Compound & Symmetry & System & Theory & Result \\
\hline
CaCu2GaGe & Imm2 & (100) surface, 12.0 Å film & TM & work function 3.52 eV \\
Mn6BGe2 & P-62m & neutral Mn vacancy (13-fold site), 27-atom cell & r2SCAN meta-GGA & mean outward shift of the defect site's first shell of neighbours -0.047 Å; largest shift of a host atom 0.169 Å \\